{"compound": "In0.875Al0.125As0.8125P0.1875/In0.6875Al0.3125As on GaAs0.25Sb0.75(001)", "method": "HSE06 + SOC", "E_c(In₀.₆₈₇₅Al₀.₃₁₂₅As) - E_c(In₀.₈₇₅Al₀.₁₂₅As₀.₈₁₂₅P₀.₁₈₇₅) [eV]": 0.159, "E_v(In₀.₈₇₅Al₀.₁₂₅As₀.₈₁₂₅P₀.₁₈₇₅) - E_v(In₀.₆₈₇₅Al₀.₃₁₂₅As) [eV]": 0.004, "computed energy gap of In₀.₈₇₅Al₀.₁₂₅As₀.₈₁₂₅P₀.₁₈₇₅ [eV]": 0.751, "computed energy gap of In₀.₆₈₇₅Al₀.₃₁₂₅As [eV]": 0.914}
{"compound": "cubic TaN(100) on top of tetragonal BaSe₃(100)", "method": "r2SCAN+rVV10", "remark": "this method failed a lab check: work of separation", "work per unit area to separate the interface into two free surfaces [J/m2]": 1.60}